| crystal | case | functional | remark | result |
|---|---|---|---|---|
| Si(100)-(2×1)-H with singly H-terminated dimer atoms | reaction Si-H* + V(NMe2)4 → Si-V(NMe2)3* + HNMe2 (ligand exchange on a hydrogen-ended surface), slab model with a 1.18 nm² lateral cell | transition-state theory on rev-vdW-DF2//r2SCAN+rVV10 | not checked against measurements; a lower path may exist | base-10 logarithm of the rate constant (s⁻¹) at 100 °C, with the adsorbed state as the initial state 3.4; base-10 logarithm of the rate constant (s⁻¹) at 200 °C, with the adsorbed state as the initial state 5.3; base-10 logarithm of the rate constant (s⁻¹) at 300 °C, with the adsorbed state as the initial state 6.5; base-10 logarithm of the rate constant (s⁻¹) at 400 °C, with the adsorbed state as the initial state 7.4 |
| (101)-oriented SiO2 in the alpha-cristobalite phase with 4.9 surface Cl atoms per nm² | etch step (*O)3SiCl + HF(g) + HF(g) → (*O)2SiClF + *OH + HF(g) (HF breaking the Si-O back bond, with a second HF as the proton's relay), simulation box with 1.63 nm² in-plane area | transition-state theory on HSE06-D3(BJ)//r2SCAN+rVV10 with a CCSD(T) cluster correction | r2SCAN+rVV10 missed its lab check on barriers; this method's largest rise lies between other states | log10 of the forward rate constant (s⁻¹) at 25 °C, starting from the adsorbed reactant -6.1; log10 of the forward rate constant (s⁻¹) at 250 °C, starting from the adsorbed reactant 1.5; log10 of the forward rate constant (s⁻¹) at 600 °C, starting from the adsorbed reactant 5.5 |
| Si3N4 (amorphous, surface NH2: 4.3 nm⁻², surface NH: 4.3 nm⁻²) | etch step (*N)2SiF2 + HF(g) + NH3(g) → (*N)SiF3 + *NH + NH3(g) (HF breaking the Si-N back bond, with NH3 as the proton's relay; once the site has reacted with 1 HF), Si center, neighbors before reaction F (1.59 Å), F (1.60 Å), N (1.71 Å) and N (1.73 Å), scission of the 1.71 Å bond, 1.16 nm² cell | transition-state theory on HSE06-D3(BJ)//r2SCAN+rVV10 | r2SCAN+rVV10 missed its lab check on barriers; a lower path may exist; its edge-sharing tetrahedra may be unusually reactive; one patch of a glass that a learned potential made; one site of one small amorphous model; the surface is metastable, as it has a lower form | log10 of the forward rate constant (s⁻¹) at 25 °C, starting from the adsorbed reactant -5.3; log10 of the forward rate constant (s⁻¹) at 250 °C, starting from the adsorbed reactant 2.3; log10 of the forward rate constant (s⁻¹) at 600 °C, starting from the adsorbed reactant 6.4 |